Simulation summary

Crystal & Space group & Method & Remark & Energy of mixing from ScNb8 and ScTa8 in the I4/mmm structure [meV/atom] \\
\hline
ScTa$_{6}$Nb$_{2}$ & Immm & DFT-LDA & doubtful: it includes the strain energy of another functional's geometry & 5.394 \\